clean (0001) face of ruthenium versus the (0001) face of β-Si3N4 carrying 6.0 OH and 6.0 NH groups per square nanometer, initial uptake of (1,3-cyclohexadiene)(p-cymene)ruthenium with no inhibitor, P_prec = 10 Pa by transition-state theory on rev-vdW-DF2//r²SCAN+rVV10 (no better than guessing on published processes) (remark: this method missed its lab check on sticking probabilities; first steps on ideal surfaces, not a film's selectivity; the limits are for a further step that takes 1 s or no time; the slab has a lower form; this approach missed its lab check on selectivity; uptake on Ru(0001) may be too high; uptake on hydroxylated Si3N4 may be too low) -> lower end of the estimated range of log10 of the Ru(0001) versus hydroxylated Si3N4 uptake-rate ratio at 150 °C 15.0, lower end of the estimated range of log10 of the Ru(0001) versus hydroxylated Si3N4 uptake-rate ratio at 250 °C 13.2, lower end of the estimated range of log10 of the Ru(0001) versus hydroxylated Si3N4 uptake-rate ratio at 350 °C 11.9, upper bound on log₁₀(r_Ru(0001)/r_Si3N4) for hydroxylated Si3N4 at 150 °C 19.1, upper bound on log₁₀(r_Ru(0001)/r_Si3N4) for hydroxylated Si3N4 at 250 °C 19.4, upper bound on log₁₀(r_Ru(0001)/r_Si3N4) for hydroxylated Si3N4 at 350 °C 19.5